DFT results

Task: estimate the DFT (r2SCAN) result for P-4m2 Si3Ge containing P_Si substitutional defects at 2.5×10²⁰ cm⁻³ (0.694% of all Si sites) (ordered alloy, periodic array of neutral dopants, site beside 4 Si, at the undoped r2SCAN lattice, site symmetry -42m, no spin-orbit coupling) (remark: the same calculation in HSE06 missed its lab check; another form is close in energy, and other methods may prefer it; the sampled k-points may miss some valleys).
Answer: m*_e,opt of the undoped host at matched carrier density with jellium compensation 0.436 m_0 and bare plasma energy of the jellium-doped host at the same electron density 0.892 eV

Q: What does LAK on r2SCAN+rVV10 geometries give for 2H-WSe2 (P63/mmc) with Nb on 4.17% of the W sites (6.7×10²⁰ cm⁻³) (bulk layered crystal, periodic array of neutral dopants, at the undoped r2SCAN+rVV10 lattice, no spin-orbit coupling) (remark: the same calculation in HSE06 missed its lab check)?
A: The optical effective mass m*_opt (undoped host, rigid bands, same hole concentration) is 0.829 m_0 and the unscreened ħω_p (undoped host, rigid bands, same hole concentration) is 1.06 eV.

Task: estimate the TASK on r2SCAN geometries result for arsenic-doped 4H-SiC (P6_3mc) with [As_C] = 3.8×10²⁰ cm⁻³ (0.781% of that sublattice) (periodic array of neutral dopants, site beside 4 Si (hexagonal), at the undoped r2SCAN lattice, site symmetry 3m, no spin-orbit coupling) (remark: the same calculation in HSE06 missed its lab check; another form is close in energy, and other methods may prefer it).
Answer: optical effective mass for the same electron doping modeled by a rigid Fermi-level shift in the undoped host 0.391 m_0 and unscreened intraband plasma energy ħω_p of the dopant-free host with the Fermi level rigidly shifted to the same electron density 1.15 eV

Task: estimate the HSE06 on r2SCAN geometries result for 1.56 at.% Bi-substituted Si (Fd-3m, impurity density 7.7×10²⁰ cm⁻³) (periodic array of neutral dopants, at the undoped r2SCAN lattice, no spin-orbit coupling) (remark: this method missed its lab check).
Answer: optical effective mass for the same electron doping modeled by a rigid Fermi-level shift in the undoped host 0.353 m_0 and unscreened intraband plasma energy ħω_p of the dopant-free host with the Fermi level rigidly shifted to the same electron density 1.74 eV

Task: estimate the LAK on r2SCAN+rVV10 geometries result for 2H-WS2 (P63/mmc) with Nb on 4.17% of the W sites (7.7×10²⁰ cm⁻³) (bulk layered crystal, periodic array of neutral dopants, at the undoped r2SCAN+rVV10 lattice, no spin-orbit coupling) (remark: the same calculation in HSE06 missed its lab check).
Answer: optical effective mass m*_opt (undoped host, rigid bands, same hole concentration) 0.776 m_0 and unscreened ħω_p (undoped host, rigid bands, same hole concentration) 1.17 eV

Q: What does TASK on r2SCAN geometries give for the F-43m SiGe host with indium incorporated at 3.7% of the germanium lattice positions (8.7×10²⁰ cm⁻³) (ordered alloy, periodic array of neutral dopants, at the undoped r2SCAN lattice, no spin-orbit coupling) (remark: the same calculation in HSE06 missed its lab check)?
A: The optical effective mass m*_opt (undoped host, rigid bands, same hole concentration) is 0.301 m_0 and the unscreened ħω_p (undoped host, rigid bands, same hole concentration) is 1.99 eV.

Q: What does DFT (r2SCAN) give for Si3Ge (space group P-4m2) in which Al replaces 2.08% of the Ge atoms (2.5×10²⁰ cm⁻³) (ordered alloy, periodic array of neutral dopants, at the undoped r2SCAN lattice, no spin-orbit coupling) (remark: the same calculation in HSE06 missed its lab check)?
A: The optical effective mass m*_opt (undoped host, rigid bands, same hole concentration) is 0.317 m_0 and the unscreened ħω_p (undoped host, rigid bands, same hole concentration) is 1.05 eV.

Q: What does TASK on r2SCAN+rVV10 geometries give for 2H-MoSe2 (P63/mmc) substitutionally doped with phosphorus to 6.7×10²⁰ cm⁻³ (2.08% of the selenium sites) (bulk layered crystal, periodic array of neutral dopants, at the undoped r2SCAN+rVV10 lattice, no spin-orbit coupling) (remark: the same calculation in HSE06 missed its lab check; the sampled k-points may miss some valleys)?
A: The optical mass of the pristine host at the same hole density with compensating jellium is 0.951 m_0 and the unscreened free-carrier plasma energy of the dopant-free host under p-type jellium doping to the same carrier concentration is 0.988 eV.

Q: What does LAK on r2SCAN geometries give for P-4m2 Si3Ge containing P_Ge substitutional defects at 7.5×10²⁰ cm⁻³ (6.25% of all Ge sites) (ordered alloy, periodic array of neutral dopants, at the undoped r2SCAN lattice, no spin-orbit coupling) (remark: the same calculation in HSE06 missed its lab check; the sampled k-points may miss some valleys)?
A: The m*_e,opt of the undoped host at matched carrier density with jellium compensation is 0.456 m_0 and the bare plasma energy of the jellium-doped host at the same electron density is 1.51 eV.

Task: estimate the DFT (r2SCAN) result for heavily tellurium-doped 3C-SiC (F-43m, doping concentration 1.8×10²¹ cm⁻³, 3.7% Si-site substitution) (periodic array of neutral dopants, at the undoped r2SCAN lattice, site symmetry -43m, no spin-orbit coupling) (remark: the same calculation in HSE06 missed its lab check; another form is close in energy, and other methods may prefer it).
Answer: optical effective mass for the same electron doping modeled by a rigid Fermi-level shift in the undoped host 0.424 m_0 and unscreened intraband plasma energy ħω_p of the dopant-free host with the Fermi level rigidly shifted to the same electron density 3.41 eV

Q: What does HSE06 on r2SCAN geometries give for the F-43m SiGe host with indium incorporated at 3.12% of the germanium lattice positions (7.3×10²⁰ cm⁻³) (ordered alloy, periodic array of neutral dopants, at the undoped r2SCAN lattice, no spin-orbit coupling) (remark: this method missed its lab check)?
A: The optical effective mass m*_opt (undoped host, rigid bands, same hole concentration) is 0.323 m_0 and the unscreened ħω_p (undoped host, rigid bands, same hole concentration) is 1.77 eV.

Q: What does TASK on r2SCAN geometries give for Si3Ge in the P-4m2 structure with 4.17% As occupancy of the Si sublattice (1.5×10²¹ cm⁻³) (ordered alloy, periodic array of neutral dopants, site beside 2 Si and 2 Ge, at the undoped r2SCAN lattice, site symmetry mm2, no spin-orbit coupling) (remark: the same calculation in HSE06 missed its lab check; another form is close in energy, and other methods may prefer it; the sampled k-points may miss some valleys)?
A: The m*_e,opt of the undoped host at matched carrier density with jellium compensation is 0.450 m_0 and the bare plasma energy of the jellium-doped host at the same electron density is 2.15 eV.

Task: estimate the LAK on r2SCAN geometries result for the F-43m SiGe host with phosphorus incorporated at 3.12% of the germanium lattice positions (7.3×10²⁰ cm⁻³) (ordered alloy, periodic array of neutral dopants, at the undoped r2SCAN lattice, no spin-orbit coupling) (remark: the same calculation in HSE06 missed its lab check).
Answer: optical effective mass for the same electron doping modeled by a rigid Fermi-level shift in the undoped host 0.376 m_0 and unscreened intraband plasma energy ħω_p of the dopant-free host with the Fermi level rigidly shifted to the same electron density 1.64 eV

Task: estimate the TASK on r2SCAN geometries result for 0.463 at.% B-substituted Si (Fd-3m, impurity density 2.3×10²⁰ cm⁻³) (periodic array of neutral dopants, at the undoped r2SCAN lattice, no spin-orbit coupling) (remark: the same calculation in HSE06 missed its lab check).
Answer: optical effective mass m*_opt (undoped host, rigid bands, same hole concentration) 0.305 m_0 and unscreened ħω_p (undoped host, rigid bands, same hole concentration) 1.02 eV

Task: estimate the HSE06 on r2SCAN geometries result for SiGe (F-43m) at 6.25% P occupancy of the Ge site (1.5×10²¹ P atoms per cm³) (ordered alloy, periodic array of neutral dopants, at the undoped r2SCAN lattice, no spin-orbit coupling) (remark: this method missed its lab check; the sampled k-points may miss some valleys).
Answer: m*_e,opt of the undoped host at matched carrier density with jellium compensation 0.374 m_0 and bare plasma energy of the jellium-doped host at the same electron density 2.32 eV

Task: estimate the TASK on r2SCAN+rVV10 geometries result for 2H-MoS2 (P63/mmc) with V on 4.17% of the Mo sites (7.7×10²⁰ cm⁻³) (bulk layered crystal, periodic array of neutral dopants, at the undoped r2SCAN+rVV10 lattice, no spin-orbit coupling) (remark: the same calculation in HSE06 missed its lab check).
Answer: optical effective mass m*_opt (undoped host, rigid bands, same hole concentration) 0.821 m_0 and unscreened ħω_p (undoped host, rigid bands, same hole concentration) 1.14 eV

Q: What does r2SCAN on r2SCAN+rVV10 geometries give for 2H-MoS2 (P63/mmc) with As on 1% of the S sites (3.7×10²⁰ cm⁻³) (bulk layered crystal, periodic array of neutral dopants, at the undoped r2SCAN+rVV10 lattice, no spin-orbit coupling) (remark: the same calculation in HSE06 missed its lab check)?
A: The optical effective mass m*_opt (undoped host, rigid bands, same hole concentration) is 0.785 m_0 and the unscreened ħω_p (undoped host, rigid bands, same hole concentration) is 0.805 eV.

Q: What does LAK on r2SCAN geometries give for heavily arsenic-doped 3C-SiC (F-43m, doping concentration 1.5×10²¹ cm⁻³, 3.12% C-site substitution) (periodic array of neutral dopants, at the undoped r2SCAN lattice, no spin-orbit coupling) (remark: the same calculation in HSE06 missed its lab check)?
A: The optical effective mass for the same electron doping modeled by a rigid Fermi-level shift in the undoped host is 0.379 m_0 and the unscreened intraband plasma energy ħω_p of the dopant-free host with the Fermi level rigidly shifted to the same electron density is 2.34 eV.

Q: What does HSE06 on r2SCAN geometries give for 3.0×10²¹ cm⁻³ As-doped SiC (polytype 4H, P63mc, Si-site dopant fraction 6.25%) (periodic array of neutral dopants, site beside 4 C (quasi-cubic), at the undoped r2SCAN lattice, site symmetry 3m, no spin-orbit coupling) (remark: this method missed its lab check; another form is close in energy, and other methods may prefer it)?
A: The optical effective mass for the same electron doping modeled by a rigid Fermi-level shift in the undoped host is 0.497 m_0 and the unscreened intraband plasma energy ħω_p of the dopant-free host with the Fermi level rigidly shifted to the same electron density is 2.90 eV.

Task: estimate the TASK on r2SCAN geometries result for heavily boron-doped 3C-SiC (F-43m, doping concentration 3.0×10²¹ cm⁻³, 6.25% Si-site substitution) (periodic array of neutral dopants, at the undoped r2SCAN lattice, no spin-orbit coupling) (remark: the same calculation in HSE06 missed its lab check).
Answer: optical effective mass m*_opt (undoped host, rigid bands, same hole concentration) 0.698 m_0 and unscreened ħω_p (undoped host, rigid bands, same hole concentration) 2.44 eV

Q: What does LAK on r2SCAN geometries give for Si3Ge (space group P-4m2) in which Bi replaces 0.694% of the Si atoms (2.5×10²⁰ cm⁻³) (ordered alloy, periodic array of neutral dopants, site beside 2 Si and 2 Ge, at the undoped r2SCAN lattice, site symmetry mm2, no spin-orbit coupling) (remark: the same calculation in HSE06 missed its lab check; another form is close in energy, and other methods may prefer it)?
A: The optical effective mass for the same electron doping modeled by a rigid Fermi-level shift in the undoped host is 0.450 m_0 and the unscreened intraband plasma energy ħω_p of the dopant-free host with the Fermi level rigidly shifted to the same electron density is 0.877 eV.

Q: What does LAK on r2SCAN geometries give for Si3Ge (P-4m2) with In on 2.08% of the Ge sites (2.5×10²⁰ cm⁻³) (ordered alloy, periodic array of neutral dopants, at the undoped r2SCAN lattice, no spin-orbit coupling) (remark: the same calculation in HSE06 missed its lab check)?
A: The optical effective mass m*_opt (undoped host, rigid bands, same hole concentration) is 0.331 m_0 and the unscreened ħω_p (undoped host, rigid bands, same hole concentration) is 1.02 eV.

Q: What does TASK on r2SCAN geometries give for Si (Fd-3m) with Tl on 1.56% of the Si sites (7.7×10²⁰ cm⁻³) (periodic array of neutral dopants, at the undoped r2SCAN lattice, no spin-orbit coupling) (remark: the same calculation in HSE06 missed its lab check)?
A: The optical effective mass m*_opt (undoped host, rigid bands, same hole concentration) is 0.332 m_0 and the unscreened ħω_p (undoped host, rigid bands, same hole concentration) is 1.79 eV.

Q: What does TASK on r2SCAN geometries give for the F-43m SiGe host with indium incorporated at 1.56% of the silicon lattice positions (3.7×10²⁰ cm⁻³) (ordered alloy, periodic array of neutral dopants, at the undoped r2SCAN lattice, no spin-orbit coupling) (remark: the same calculation in HSE06 missed its lab check)?
A: The optical effective mass m*_opt (undoped host, rigid bands, same hole concentration) is 0.273 m_0 and the unscreened ħω_p (undoped host, rigid bands, same hole concentration) is 1.36 eV.